In2Ge3S3Te3 (R3m, #160); HSEsol; density of states within about 0.4 eV of the Fermi level 0.170 states/eV per atom
BiCrTe2 (R-3m, #166); SevenNet-l3i5 (machine-learned potential); bulk modulus 46 GPa
Rh4ZrMg2Ge (P4/mmm, #123); HSE06; energy of formation -0.94 eV/atom
ordered AlSeBr0.25Cl0.25I0.5 (P1, #1); PBEsol+D3(BJ) (remark: doubtful); hole mass (harmonic mean over directions) 0.742 m_e
FeAlSn (I4mm), +2.25% biaxial strain in the (001) plane, other dimensions held; PBEsol; net moment 0.33 μB/atom
NbOBrI2 (C2/m), +0.5% biaxial strain in the (010) plane; vdW-DF-C09; calculated band gap 0.57 eV
delta-hafnium(III) nitride; PBEsol; transverse speed of sound in a polycrystal 3.556 km/s; elastic Debye temperature 522.7 K; vs lab value: Debye temperature 291 K (NaCl type, 298 K, diffraction, X-ray Debye-Waller factors)
Fe3Cu3Co2 (Pm, #6); PBEsol; density 8.956 g/cm³; mean distance to the nearest neighbour 2.455 Å; lattice constant a 5.014 Å; lattice constant b 3.554 Å; lattice constant c 5.540 Å; β of the conventional cell 116.6 °
BaK2SiSe4 (I-42m, #121); MACE-MPA-0 (machine-learned potential); energy of formation -1.16 eV/atom
In5CsS8 (C2/m, #12); PBEsol; energy of formation -0.74 eV/atom
Ni4Pd (C2/m, #12); RPA@PBEsol (remark: doubtful: it includes the strain energy of another functional's geometry); energy of formation -0.02 eV/atom
Cu2TiScSi2 (P21/m, #11); SG4; density of states within about 0.4 eV of the Fermi level 0.528 states/eV per atom